First-principles data

- surface step Ru(CH2CHCHCH2)(CO)3* + O* → Ru(CH2CHCHCH2)(CO)2* + CO2* on the (0001) face of ruthenium: r2SCAN+rVV10//rev-vdW-DF2 (remark: the same calculation in rev-vdW-DF2 missed its lab check; the saddle is only one stage's, and another may be higher; DFT didn't follow the whole path) Ea relative to separately adsorbed reactants 2.44 eV
- clean Mo(110) surface, surface Mo atom (bonded to 10 Mo, and to Al of the adsorbate; level with the adsorbate-free surface's top heavy atom; one of 3 alike) beside the adsorbed product of the step AlMe* → Al* + Me* (earlier: AlMe3 monomer dissociates at its bond to Me, then the fragment gives Me to the face), coverage 0.89 × 10¹⁴ cm⁻²: r2SCAN+rVV10 (remark: the product may have lower forms) shortest Mo–Mo bond 2.61 Å, longest Mo–Mo bond 3.28 Å, bond length between surface Mo and adsorbate Al 2.56 Å
- c-BP, S dopant on a P site, net charge +1 e: DFT-PBEsol S self-force constant (same in all directions) 17.9 eV/Å²
- CaSi2 in R-3m, interstitial Ca: PBEsol + transition-state theory with r2SCAN vibrations (remark: the same calculation in r2SCAN missed its lab check on diffusion in compounds; a lower path may exist) base-10 logarithm of the c-axis defect diffusivity in cm²/s at 300 °C -23.0
- a-In–Ga–Zn–O with cation ratio In:Ga:Zn = 5:1:6, O atom (neighbours Zn at 1.92 Å (which has 4 O), Zn at 1.99 Å (4 O), Zn at 2.13 Å (5 O), In at 2.18 Å (6 O)), no defects, quench #2, broadening = 1 eV, energy calibrated to expt. ZnO peak: r2SCAN with half a core hole (remark: such values missed their lab check; a learned potential made the glass) X-ray absorption onset E_onset at the O K edge (0.25 Mb criterion) 531.64 eV, E_centroid (O K-edge XAS, 528–548 eV) 538.73 eV, photon energy of the 1st of 3 absorption maxima at the oxygen K edge 534.1 eV, hν at the 2nd of 3 O K-edge absorption maxima 537.3 eV, O K-edge XANES peak position (peak 3 of 3) 540.0 eV
- amorphous Al2O3 sandwiched between W(110) electrodes with 6.2 additional O atoms/nm², O atom (bonded to 4 Al at 1.78 to 1.95 Å; 3.3 Å into the amorphous Al2O3 from the electrode's outer plane) in a stack: LAK ΔSCF on r2SCAN geometries (remark: atoms' shifts narrowly missed their lab check; one small model of the interface; the stack has a lower, rebuilt form; the shift's zero is unsure by a few tenths of an eV) core-level shift (CLS) of O 1s from its mean binding energy in amorphous Al2O3 between 3 and 5.5 Å from the metal 0.33 eV
- aqueous [Cu(C4H2O4)(H2O)3], square pyramidal, doublet, ligand bound by 2 carboxyl O; ligand, in any protonation state: maleate: B3LYP-D4/C-PCM with no outer waters largest harmonic vibrational wave number ν̃ 3837 1/cm
- orthorhombic Si2 Zr1 in Cmcm, No. 63, Zr_Si-V_Si pair: PBEsol + transition-state theory with r2SCAN vibrations (remark: the same calculation in r2SCAN missed its lab check on diffusion in compounds; a lower path may exist) log10(D_defect,a / cm² s⁻¹) at 300 °C -21.7
- aqueous acid–base equilibrium C3H8NO2⁺ ⇌ H⁺ + C3H7NO2, ligand, in any protonation state: β-alaninate: DLPNO-CCSD(T)/CBS//B3LYP-D4 plus ωB97M-V/SMD solvation with no outer waters and a literature proton hydration energy (remark: the same calculation in ωB97M-V/SMD missed its lab check; the method's mean absolute error on like measurements is 3.2 log units) ionisation constant pKa at 25 °C 5.4
- a-In–Ga–Zn–O with cation ratio In:Ga:Zn = 1:3:2, Ga atom (neighbours O at 1.82, 1.83 and 1.85 Å; nearest metal Ga at 2.91 Å; 1.92 Å from the defect) with the most spin in its sphere at an O vacancy (charge +1; the missing O was bonded to 2 Ga and 1 Zn; nearest metals Ga at 1.6 Å, Ga at 1.9 Å, Zn at 2.1 Å, Zn at 3.8 Å and Ga at 3.8 Å): HSE06 on r2SCAN geometries (remark: not checked against measurements; a learned potential made the glass; this method's Ga and In couplings were 30 to 70% too small in two measured radicals; the isotropic part lacks core polarization; this form is never the stable one in HSE06) ⁶⁹Ga Fermi-contact hyperfine constant 1125 MHz, principal hyperfine parameter Aii(⁶⁹Ga), smallest by absolute value 1063 MHz, principal ⁶⁹Ga hyperfine coupling constant of intermediate magnitude 1066 MHz, principal ⁶⁹Ga HFCC (largest in magnitude) 1248 MHz
- gaseous NbCl2, name: niobium dichloride: ωB97M-V//ωB97X-D3(BJ) positive-ion energy change on relaxing from the neutral's geometry -0.21 eV
- a-SiO2 slab with 4.1 surface OH per nm², bis(ethylcyclopentadienyl)ruthenium adsorbed on a full inhibitor layer of methanesulfonic acid (bound by MeSO3H + OH* → CH3SO3* + H2O; 3.4 per nm²), less one molecule per cell,, 1.45 nm² supercell: HSE06-D3(BJ)//r2SCAN+rVV10 (remark: not checked against measurements; one patch of a glass that a learned potential made; the slab has a lower form) non-dissociative adsorption energy (negative if bound) -0.95 eV
- amorphous Si28B24N54C8H10 cell representing SiBCN with 8 at.% H, reaction Si-N + H2O → Si-OH + H-N of one molecule with one Si-N bond, at one 1.86 Å bond picked for a low transition state, with the attacked Si bonded to 3 N and 1 C, and the leaving N to 3 Si at angles of 107° and 119° to the bond, with the molecule beside it, before it reacts: r2SCAN+rVV10 (remark: the glass is a bond-switching model) separation between the Si under attack and the departing N 1.93 Å, distance between the attacked Si and the O of the molecule 1.98 Å, interatomic distance between the reacting molecule's O and the migrating H 0.98 Å, distance between the leaving N and the transferred H 2.02 Å
- CH2CHCHCH* → CHCHCHCH* + H* on the Si-terminated tetragonal MoSi2(112) surface: rev-vdW-DF2 (remark: not checked against measurements) reaction energy relative to isolated adsorbed species, without coadsorbate interactions 0.34 eV
- entrance complex for the ScCl2 + CH3Cl abstraction channel of the gas-phase ScCl3 + CH3 reaction, spin doublet: PW6B95-D3(BJ)//ωB97X-D3(BJ) (remark: not checked against measurements) H(298 K) − ΣH(free reactants, 298 K) -53.3 kJ/mol
- Br-loss channel forming WClBr2⁻ in DEA to gaseous WClBr3: CCSD(T)//ωB97X-D3(BJ) (remark: not checked against measurements) thermochemical threshold at 0 K 1.14 eV
- wurtzite GaN in P63mc, Al on Ga's site next to F on N's site, in its lowest form at each charge: DFT-r2SCAN (remark: not checked against measurements) ΔV_rel (q = +2, EF = EV) 5.7 Å^3, relaxation volume in charge state +2 with the Fermi level at the conduction band minimum 17.1 Å^3, change in formation energy per unit tensile biaxial strain in the (001) plane for charge state +2 with the Fermi level at the valence band maximum -173 meV/%, lowest slope of formation energy vs. tensile strain among defect orientations, uniaxial stress along [100], charge +2, Fermi level at the valence band maximum -61 meV/%, strain coefficient of the formation energy (tension positive) for uniaxial loading along [100] with free lateral relaxation, most positive over orientations, charge +2, Fermi level at EV -57 meV/%
- amorphous InGaZnO4 (cooled at 270 K/ps), O vacancy (charge +1; the missing O was bonded to 2 In and 1 Ga; nearest metals In at 2.0 Å, In at 2.1 Å, Ga at 2.3 Å, Ga at 3.5 Å and In at 3.8 Å): DFT-r2SCAN (remark: not checked against measurements; a learned potential made the glass; this form is never the stable one in HSE06) square root of the second central moment of the full EPR spectrum due to In, Ga and H hyperfine interactions 448.5 mT, standard deviation of the complete electron paramagnetic resonance line shape from hyperfine coupling to all indium, gallium and hydrogen nuclei but the single largest contributor 32.9 mT, spin participation ratio (as a fraction of a cell of about 170 atoms) 0.035
- tetragonal MgF2, Sc dopant on a Mg site: DD-RSH-CAM (remark: less sure for a partly filled d or f shell; the host's gap may be too wide; this method missed its lab check) trap level Et − Ev (0/+) 10.96 eV, trap depth Ec − Et (0/+) 3.24 eV
- gas-phase reaction SiH3(NMe2) + H2O → SiH2(NMe2)(OH) + H2: r2SCAN-D4//PBE0-D3(BJ) reaction enthalpy at 298 K -100.2 kJ/mol
- gas-phase dissociative electron attachment e⁻ + RuMeF3 → RuMeF2⁻ + F: CCSD(T)//ωB97X-D3(BJ) (remark: not checked against measurements; a ground state's spin is unsure) thermochemical threshold at 0 K 1.30 eV
- polar orthorhombic Hf0.5Zr0.5O2 (space group 29) with cation-site Bi at 12.5% and compensating O vacancies on 3.12% of the O sublattice, zero stress, single Hf14Zr14Bi4O62 SQS cell, homogeneous polarization switching with polar and spacer layers interchanged: DFT (LDA) (remark: not checked against measurements) polarisation switching barrier 27.8 meV per formula unit, energy of the switched state relative to the initial state, with the dopant sites unchanged 19.8 meV per formula unit, Psp (half the switching charge along c) 43.2 μC/cm²
- monoclinic ordered Ga0.125Al0.875N in Cm, No. 8, Mo dopant on an Al site, ordered alloy, Wyckoff position 4b, coordinated by 4 N at an average distance of 1.89 Å: DD-RSH-CAM highest thermodynamically stable charge state 3 e, lowest stable charge state q -2 e
- dissociation of adsorbed MoO(NH3)Cl into adsorbed MoO(NH3) and Cl on Mo/N-terminated β-Mo2N(001): optB88-vdW//rev-vdW-DF2 (remark: the same calculation in rev-vdW-DF2 missed its lab check) activation energy from the adsorbed reactant 0.69 eV
- gaseous SnBrI3⁺, doublet, cation of: bromotriiodotin: ωB97X-D3(BJ) distance between Sn and Br 2.389 Å, length of the shortest bond between central Sn and ligand I 2.561 Å, max. central atom-ligand distance d(Sn-I) 2.676 Å, minimum Br-Sn-I angle 112 deg, θ_max(Br–Sn–I) 119 deg, smallest iodine–tin–iodine angle 74 deg
- interstitial H in amorphous In-Zn oxide (In:Zn = 1:3), mean over sites: DD-PBE0 (remark: a learned potential made the glass; not checked against measurements; some of its traps are shallow in r2SCAN, and may ionise in a larger cell) hydride-to-hydroxyl conversion energy at charge -1 with two electrons trapped beside the OH -0.12 eV
- 1T-HfS2 in P-3m1, No. 164, Sn dopant on a S site: DFT-HSE06 (remark: a further charge may be stable; a charge may not be stable) lowest stable charge state q -1 e
- MgO in Fm-3m, Cu on Mg's site, in its lowest form at each charge: DD-r2SCAN (remark: the supercell may bias an open shell's anisotropy; not checked against measurements) isotropic elastic dipole in charge state +1 with the Fermi level at the VBM (positive for lattice expansion) -2.0 eV
- hydroxylated monoclinic HfO2(001), with 7.6 bridging OH per nm², surface Hf atom (bonded to 6 O, and to N of the adsorbate; 1.0 Å below the adsorbate-free surface's top heavy atom) beside reacted Hf(NMe2)4 (turned into C8H25HfN4 (with H from the slab, on Hf and O)), coverage 0.95 per nm²: r2SCAN ΔSCF on r2SCAN+rVV10 geometries (remark: its lab check passed, but had no case like this; other products may be lower; less sure for a transition metal in a compound) hafnium 4f7/2 core-electron binding energy shift (ΔCEBE) from the same level in the substrate 0.05 eV, Hf 4f7/2 initial-state shift vs. the substrate line 0.04 eV, core-hole screening contribution to the Hf 4f7/2 BE shift relative to the substrate signal 0.01 eV
- a-In–Ga–Zn–O with cation ratio In:Ga:Zn = 1:2:1, O atom (bonded to 1 In, 1 Ga and 1 Zn; 3.16 Å from the defect) at interstitial H (charge -1; as a hydroxyl; nearest metals Ga at 2.5 Å, Ga at 2.6 Å, Zn at 2.6 Å, In at 2.8 Å and Ga at 2.8 Å): DFT-r2SCAN (remark: not checked against measurements; a learned potential made the glass; it may ionize in a larger cell; metals trap two of the electrons, and in HSE06 such forms are almost never as stable as charge +1; without the cell's charged background, about 0.2 eV higher per unit of positive charge; with the core hole its sign may differ) initial-state O 1s core-level shift (CLS) from the mean O binding energy in the defect-free film -0.55 eV, initial-state O 1s core-level binding energy shift relative to the same atom in the defect-free structure 0.00 eV
- gas-phase dissociation ZrCl(NMe2)2 → Zr(NMe2)2 + Cl: B2GP-PLYP-D3(BJ)//ωB97X-D3(BJ) (remark: not checked against measurements; a ground state's spin is unsure) 0 K bond dissociation energy 5.54 eV
- reaction of the F⁻ anion with Si(NH2)3–N(CH3)SiH3 (model compound for SiCN) that cleaves the Si–N linkage in water, 1 M etchant, 3 more waters treated explicitly, associative channel: B3LYP-D4/C-PCM (remark: this method missed its lab check; ωB97M-V's Si-N barriers are far below those from measured etch rates) Gibbs free energy at 25 °C of the upper point relative to the lower point (points taken from the ωB97M-V barrier) 93.1 kJ/mol